zincblende GaAs, As vacancy next to a C-on-As substitution, total magnetic moment 0 μB for q = 0 and 1 μB for q = -1, metastable configuration at q = 0 | DD-r²SCAN (remark: one charge is never the lowest (negative U)) | mass-weighted displacement ΔQ between the charge states (0/-1): 5.24 amu^½ Å | largest displacement of an atom between the charge states (0/-1): 0.58 Å
amorphous indium gallium zinc oxide with an atomic ratio of In:Ga:Zn = 3:2:1, H atom (of a hydroxyl; nearest O at 0.969 and 2.05 Å; its O has Zn at 2.03 Å (which has 4 O), In at 2.23 Å (5 O), In at 2.24 Å (6 O)) at interstitial H (charge +1; as a hydroxyl; nearest metals Zn at 2.3 Å, In at 2.4 Å, In at 2.6 Å, In at 2.7 Å and In at 3.5 Å) | LAK on r²SCAN geometries (remark: such values missed their lab check, which had only other elements; a learned potential made the glass) | quadrupole coupling C_Q of ²H: 0.284 MHz | field-gradient asymmetry η: 0.02
(110)Si/SiO<sub>2</sub> structure, Si atom (bonded to 1 P at 2.34 Å and 3 Si at 2.35 to 2.40 Å; bonded to the added P; 0.8 Å into the Si from the interface) at a Si dangling bond (backed by two O and one Si) with P in place of the Si (charge 0; 1.5 Å into the amorphous SiO2 from the interface) in a stack | PBEsol ΔSCF on HSE06 geometries (remark: atoms' shifts narrowly missed their lab check; one small model of the interface; the frozen core made Si's shifts 12% too large in test molecules) | core-level Si 2p binding-energy shift (relative to the same atom without the defect): 0.06 eV | initial-state part of the Si 2p shift (relative to the same atom without the defect): 0.12 eV | final-state (screening) part of the Si 2p shift (relative to the same atom without the defect): -0.06 eV
AgCl (100) surface, reaction Ag* + Cl* + HBr(g) → Ag vacancy + AgBr(g) + HCl(g) at a top Ag atom (originally bonded to 4 Cl), periodic surface cell, 1.81 nm² in area | rev-vdW-DF2//r²SCAN+rVV10 (remark: r2SCAN+rVV10 missed its lab check on which materials etch; the whole slab distorted, so it may not be the real surface) | overall reaction energy per atom removed: 2.08 eV
Ga<sub>2</sub>O<sub>3</sub> (amorphous), O atom (bonded to 3 Ga; 3.08 Å from the defect) (the lower in coupling of 2 such) at interstitial H (charge -1; as a hydroxyl; nearest metals Ga at 2.4 Å, Ga at 2.6 Å, Ga at 2.6 Å, Ga at 2.7 Å and Ga at 2.8 Å) | LAK on r²SCAN geometries (remark: such values missed their lab check; a learned potential made the glass; metals trap two of the electrons; includes a lasting rearrangement of the glass) | quadrupole coupling C_Q of ¹⁷O: 3.79 MHz
polar orthorhombic Hf<sub>0.5</sub>Zr<sub>0.5</sub>O<sub>2</sub> (space group 29) with cation-site Be at 3.12% and compensating O vacancies on 1.56% of the O sublattice, (001) film, -2% biaxial strain, Zr<sub>16</sub>Hf<sub>15</sub>BeO<sub>63</sub> SQS cell, homogeneous polarization switching via the tetragonal phase | DFT (PBEsol) (remark: not checked against measurements) | switching barrier: 39.1 meV per formula unit | energy of the reversed state relative to the start, with the dopants left in place: 15.9 meV per formula unit | spontaneous polarization (half the charge switched along c): 51.1 μC/cm²
amorphous indium gallium zinc oxide with an atomic ratio of In:Ga:Zn = 2:3:1, In atom (bonded to 7 O; to 6 O without the defect; 2.68 Å from the defect) at interstitial H (charge +1; as a hydroxyl; nearest metals Zn at 2.5 Å, In at 2.7 Å, Zn at 2.7 Å, In at 2.8 Å and Ga at 3.1 Å) | LAK on r²SCAN geometries (remark: such values missed their lab check, which had only other elements; a learned potential made the glass; includes a lasting rearrangement of the glass) | quadrupole coupling C_Q of ¹¹⁵In: 58 MHz
zinc indium gallium oxide ZnInGaO<sub>4</sub> (space group R3m, no. 160), Pb-on-Ga substitution, ordered structure, charge state +1, phonon-carrier scattering neglected, directionally averaged | PBEsol (partly with r²SCAN force constants) + T-matrix and Boltzmann transport (remark: the same calculation in r2SCAN missed its lab check on dopants that give free carriers; the defect's scattering is probably a little low; the real, disordered material conducts heat much less well) | threshold defect concentration (lowering the lattice thermal conductivity at 300 K by 10%): 2.6e+19 cm⁻³ | threshold defect concentration (lowering the lattice thermal conductivity at 300 K by 50%): 5.7e+20 cm⁻³
bixbyite In2O3 (space group Ia-3), Te on O's site, charge +1, spin 1/2, about C1 symmetry | DD-PBE0 on HSE06 geometries (remark: this charge is never the stable one) | net spin on all the In atoms: 0.13 electrons | net spin on all the O atoms: 0.51 electrons | net spin on all the Te atoms: 0.35 electrons
wurtzite GaN with Ca on 12.5% of the cation sites and Sn on 12.5% of the cation sites, stress-free, one quasi-random Ga36Ca6Sn6N48 cell, uniform polarization reversal through the layered hexagonal structure | DFT-LDA (remark: the same calculation in r2SCAN+rVV10 missed its lab check; real films switch at far lower fields) | intrinsic coercive field from the path's steepest slope (forward): 31.0 MV/cm | intrinsic coercive field from the path's steepest slope (backward): 30.4 MV/cm
rhombohedral YOF (space group R-3m, no. 166), Ni-on-Y substitution | r2SCAN meta-GGA | unpaired electrons (charge +2): 1 | unpaired electrons (charge 0): 3 | unpaired electrons (charge -1): 2 | unpaired electrons (charge -2): 1 | unpaired electrons (charge -3): 0.0 | local moment on the Ni atom (charge +2, in its PAW sphere): 0.89 μB
amorphous Ga-Zn oxide (Ga:Zn = 2:1), Zn atom (bonded to 4 O; 2.47 Å from the defect) at interstitial H (charge +1; as a hydroxyl; nearest metals Ga at 2.3 Å, Zn at 2.5 Å, Zn at 2.5 Å, Ga at 2.9 Å and Ga at 3.1 Å) | LAK on r²SCAN geometries (remark: such values missed their lab check; a learned potential made the glass) | quadrupole coupling C_Q of ⁶⁷Zn: -17.8 MHz
amorphous In-Zn oxide (In:Zn = 1:2), O atom (of those within 4 Å) whose 1s level changes most at an O vacancy (charge +2) | r²SCAN with half a core hole (remark: such values missed their lab check; a learned potential made the glass; some sites aren't minima in HSE06; some sites include a lasting rearrangement of the glass) | shift of the onset of the O K-edge absorption (relative to the same atom without the defect, highest of 31 sites): 0.37 eV | scatter (1σ) of the shift of the onset of the O K-edge absorption (over 31 sites): 0.35 eV | shift of the onset of the O K-edge absorption (relative to the same atom without the defect, mean over the 3 sites where it's bonded to 2 In and 1 Zn): -0.32 eV | shift of the onset of the O K-edge absorption (relative to the same atom without the defect, mean over the 8 sites where it's bonded to 2 In and 2 Zn): -0.16 eV | shift of the onset of the O K-edge absorption (relative to the same atom without the defect, mean over the 10 sites where it's bonded to 1 In and 3 Zn): -0.13 eV | shift of the onset of the O K-edge absorption (relative to the same atom without the defect, mean over the 5 sites where it's bonded to 4 Zn): -0.40 eV
protolytic elimination of HF from SiF<sub>4</sub> + (CH<sub>3</sub>)<sub>3</sub>CNH<sub>2</sub> to form SiF<sub>3</sub>NHC(CH<sub>3</sub>)<sub>3</sub> in the gas phase | CCSD(T)//ωB97X-D3(BJ) | reaction enthalpy at 298 K: 65.7 kJ/mol
gaseous YCl2(NiPr2)⁺, doublet, cation of: dichloro(diisopropylamido)yttrium | ωB97X-D3(BJ) | Hirshfeld charge on the Y atom: 0.79 e | Hirshfeld charge on each Cl atom: -0.25 e | Hirshfeld charge on the diisopropylamido ligand: 0.71 e | Hirshfeld spin population on the Y atom: 0.03 | Hirshfeld spin population on each Cl atom: 0.01 | Hirshfeld spin population on the diisopropylamido ligand: 0.95
hydroxylated (101) face of α-cristobalite (SiO<sub>2</sub>) bearing 4.9 Q³ silanols per nm², etch step (*O)SnF3 + HF(g) + H2O(g) → *OH + H2O(g) + SnF4(g) (HF breaking the last Sn-O back bond, with H2O as the proton's relay; once the site has reacted with 2 HF; Sn in place of the reacting Si atom; the site also has a dative bond to *OH), simulation box with 1.63 nm² in-plane area | rev-vdW-DF2//r²SCAN+rVV10 (remark: r2SCAN+rVV10 missed its lab check on barriers; a barrierless path may exist; a higher saddle may lie on the way; the saddle covers only a later part of the step) | transition-state energy (relative to the separated reactants): -0.46 eV